Calculated properties

Within MACE-MPA-0+D3(BJ) (machine-learned potential), LuHOSe (P21/m, No. 11) is found to have a G_H of 28.11 GPa, a VRH-averaged elastic modulus E of 73.72 GPa, a ν_H of 0.311, an isotropic aggregate V_P of 3.741 km s⁻¹, a v_t (polycrystal) of 1.958 km s⁻¹ and a θ_D^el of 262.4 K.
Ta2Nb3W (Cm) was studied in PET-MAD-S 1.6 (machine-learned potential), where its G_H equals 33.08 GPa, its VRH-averaged elastic modulus E equals 91.33 GPa, its ω_max(Γ) of the simulation cell equals 191.8 cm^-1, its enthalpy of mixing ΔH_mix from the C2/m end members Ta5W and Nb5W equals 2.938 meV/atom, its ν_H equals 0.381 and its isotropic aggregate V_P equals 3.658 km s⁻¹.
InAsO4 (I41/a) was studied in DFT-PBEsol, where its G_H equals 51.23 GPa, its VRH-averaged elastic modulus E equals 138.7 GPa, its C11 equals 295.7 GPa, its C12 equals 142.0 GPa and its C13 equals 111.8 GPa.
Within HISS, ordered Ba0.25Ca0.75Si2 (R32, No. 155) is found to have a G_H of 31.99 GPa, a VRH-averaged elastic modulus E of 82.92 GPa, an ω_max(Γ) of the simulation cell of 457.4 cm^-1, an enthalpy of mixing ΔH_mix from the P4332 end members BaSi2 and CaSi2 of 7.337 meV/atom, a ν_H of 0.296 and an isotropic aggregate V_P of 6.076 km s⁻¹.
Within PET-OMAD-S (machine-learned potential), Ir2B3 (P63/mmc, No. 194) is found to have a G_H of 65.18 GPa, a VRH-averaged elastic modulus E of 181.9 GPa, a C11 of 292.1 GPa, a C12 of 253.7 GPa, a C13 of 248.8 GPa and a C33 of 705.8 GPa.
Within SevenNet-l3i5 (machine-learned potential), MgCaZn3O5 (Imm2, No. 44) is found to have a G_H of 27.23 GPa, a VRH-averaged elastic modulus E of 75.52 GPa, a ν_H of 0.387, an isotropic aggregate V_P of 5.895 km s⁻¹, a v_t (polycrystal) of 2.534 km s⁻¹ and a θ_D^el of 359.5 K.
CaCdF4 (I41/amd) was studied in WC, where its G_H equals 32.41 GPa, its VRH-averaged elastic modulus E equals 87.70 GPa, its ν_H equals 0.353, its isotropic aggregate V_P equals 5.420 km s⁻¹ and its v_t (polycrystal) equals 2.584 km s⁻¹.
CdHfZn (I4mm, No. 107) was studied in PET-OMat-S (machine-learned potential), where its G_H equals 40.11 GPa, its VRH-averaged elastic modulus E equals 104.2 GPa, its C11 equals 127.9 GPa, its C12 equals 75.77 GPa, its C13 equals 65.97 GPa and its C33 equals 108.8 GPa.
ZnSiPBi (I212121) was studied in PET-OMat-S+D3(BJ) (machine-learned potential), where its G_H equals 26.28 GPa, its VRH-averaged elastic modulus E equals 69.03 GPa, its ν_H equals 0.313, its isotropic aggregate V_P equals 4.083 km s⁻¹, its v_t (polycrystal) equals 2.129 km s⁻¹ and its θ_D^el equals 246.3 K.
Within DFT-r2SCAN, chalcopyrite BeSnAs2 is found to have a G_H of 46.41 GPa, a VRH-averaged elastic modulus E of 113.5 GPa, a C11 of 112.9 GPa, a C12 of 47.80 GPa and a C13 of 44.79 GPa.
NaPd2H (Fd-3m) was studied in optB88-vdW, where its G_H equals 14.01 GPa, its VRH-averaged elastic modulus E equals 39.37 GPa, its C11 equals 82.61 GPa, its C12 equals 62.52 GPa, its C44 equals 17.50 GPa and its ν_H equals 0.405.
Within DFT-PBEsol, K4H2ClBr (P2/m) is found to have a G_H of 8.69 GPa, a VRH-averaged elastic modulus E of 21.75 GPa, a ν_H of 0.251, an isotropic aggregate V_P of 3.571 km s⁻¹ and a v_t (polycrystal) of 2.059 km s⁻¹.